- TiVW2N2 [Imm2], (100) surface, 4.2 Å film: r²SCAN+rVV10 computed band gap 0.00 eV